First-principles data

Pt7Ni5 (No. 10) by HSE06 → DOS within ~0.4 eV of EF 0.425 states/eV per atom, electron spin polarization in an energy window around EF -18.98 %, maximum site-projected spin moment 1.326 μ_B
KMg2Cd2As3 (No. 166), (11-20) face, 6.6 Å slab by LDA → ionization energy 4.61 eV
ordered InAs0.4P0.4Sb0.2 (No. 1) by MACE-MPA-0 (machine-learned potential) → ΔEf -0.21 eV atom⁻¹
Y3NiGa3Si2 (No. 189) by PBEsol → ΔEf -0.75 eV atom⁻¹
geikielite (MgTiO3), (10-11) face, 4.2 Å slab by HSE06 → electron affinity χ 1.22 eV
LaRu4Cu3O12 (Im-3), F substituting for O, 1 in 24 by r2SCAN → lattice constant a 7.471 angstrom, mean dopant-site bond length (CN = 3) 2.085 angstrom, relative change in volume per atom 0.837 %
CaAg4ZnGa2 (No. 166) by PBEsol → DOS within ~0.2 eV of EF 0.333 states/eV per atom, G_VRH 20.30 GPa, VRH Young's modulus 55.42 GPa, elastic stiffness c11 135.9 GPa, elastic stiffness c12 73.05 GPa, elastic stiffness c13 44.63 GPa
HP-Bi2O3 (No. 159) by DSH → theoretical width of the largest electronic gap close to EF 3.084 eV, theoretical E_gap (HOMO-LUMO) 3.084 eV [observed: Bi2O3 (phase not stated): band gap = 2.8 eV (n-type)]
SrIr4Ga2Ge4 (No. 121), (001) face, 13.4 Å slab by PBEsol → DOS within ~0.2 eV of EF 0.356 states/eV per atom
La2Cu3Si (No. 194), V_Si×, 36-atom supercell by HSE06 → DOS within ~0.4 eV of EF 0.360 states/eV per atom
CsKO (No. 12) by GAM → electron band mass 0.36 m_e
ZrPtSi (No. 186), (10-10) face, 14.6 Å slab by PBEsol → DOS within ~0.2 eV of EF 0.604 states/eV per atom